- Si(111), with one H on each top Si atom, then modified (H replaced by Cl: 7.8 per nm²), recoil ejection of SiCl from the surface, kick along the outward normal to the group SiCl as a whole, which has 3 Si-Si bonds to the surface and whose Si lies 2.06 Å below the highest atom, 1.15 nm² cell at 0 K: DFT (r2SCAN) (remark: this method missed its lab check on differences between elements' cohesive energies) rigid separation energy of neutral SiCl from the surface (no atoms relaxed) 6.14 eV